We ran r²SCAN on the 2H-SiGe (11$\bar{2}$0) surface (9.9 Å thick hydrogen-passivated film) and found that its γ (relative to bulk and molecular H$_2$) is 0.244 J/m^2.
We ran PW91 on the silicon-XII (10$\bar{1}$0) surface (3.4 Å thick hydrogen-passivated film) (remark: doubtful: it includes the strain energy of another functional's geometry) and found that its γ (relative to bulk and molecular H$_2$) is -0.103 J/m^2.
When the (10-11) surface of hexagonal-diamond Ge (P63/mmc) (17.1 Å film, hydrogen-capped) is calculated with MS2 (remark: doubtful: it includes the strain energy of another functional's geometry), the γ (relative to bulk and molecular H$_2$) is 0.311 J/m^2.
When the (0001) surface of SnGe (R-3m) (14.3 Å film, hydrogen-capped) is calculated with MACE-MPA-0 (machine-learned potential), the γ (relative to bulk and molecular H$_2$) is 0.306 J/m^2.
We ran DFT-LDA on the 4H-silicon carbide (10$\bar{1}$0) surface (P6$_3$mc, hexagonal) (10.7 Å thick hydrogen-passivated film) (remark: doubtful: it includes the strain energy of another functional's geometry) and found that its γ (relative to bulk and molecular H$_2$) is -0.149 J/m^2.